DFT results

r2SCAN gives V3Co2Ga2 [R-3m, #166] a maximum spin moment within an atomic sphere of 1.00 Bohr magnetons.